DFT results

According to r2SCAN+D3(BJ), C7H13Cl2N (space group P212121) (under 2 GPa) has a longest N bond length in the first coordination shell of 1.059 angstrom and a volume change of -10.64 %.
According to rev-vdW-DF2, ScSb3Se6 (space group R-3m) (R3m order with 0% unlike pairs) has a ΔH_f of -0.62 eV atom⁻¹.
At the DFT-PBEsol level, AgNiF4 (space group P21/c) (parallel spins) shows a density of electronic states g(E) within roughly 0.4 eV on either side of the Fermi level of 0.459 states/eV per atom, a spin polarization P close to the Fermi level of 24.10 % and a largest atomic spin magnetic moment of 1.176 μ_B.
At the DFT (LDA) level, trichromium dicarbide (Cr3C2) (space group P4/mbm) ((110) plane strained biaxially by +1.5%) shows a density of electronic states g(E) within roughly 0.2 eV on either side of the Fermi level of 0.971 states/eV per atom.
At the PET-OMat-S (machine-learned potential) level, Mn5Fe2Ni3 (space group P4/mmm) shows a ΔH_f of 0.02 eV atom⁻¹.
According to MACE-MPA-0 (machine-learned potential), ZnGaAlS4 (space group I-4) has a mean atomic volume of 21.6 Å3/atom.
At the WC level, moly disilicide (MoSi2) (space group P4/mmm) shows a density of electronic states g(E) within roughly 0.2 eV on either side of the Fermi level of 0.645 states/eV per atom and a Fermi velocity averaged over the Fermi surface of 3.181 10⁵ m/s.
According to DFT-r2SCAN, Pd2Pt2Ni3 (space group Cmmm) (on the lattice of Co2Pt2Ni3) has a magnetization M of 0.51 Bohr magnetons per atom.
According to DFT (LDA), CaAgPb2 (space group P4/nmm) has a ΔH_f of -0.34 eV atom⁻¹.
At the r2SCAN+rVV10 level, GeSiC2 (space group R3m) shows a mean atomic volume of 12.1 Å3/atom.
According to rMS-RPBEl, CV2 (space group P-3m1) has a density of electronic states g(E) within roughly 0.2 eV on either side of the Fermi level of 0.432 states/eV per atom and a Fermi velocity averaged over the Fermi surface of 2.319 10⁵ m/s.
According to DFT-HSE06, Heusler MnCo2Ge ((001) plane strained biaxially by +3%) has a density of electronic states g(E) within roughly 0.2 eV on either side of the Fermi level of 0.451 states/eV per atom, a spin polarization P close to the Fermi level of -34.08 % and a largest atomic spin magnetic moment of 3.784 μ_B. As measured, unstrained MnCo2Ge (L21, Fm-3m) has an ordered moment of 3.6 μB (for Mn).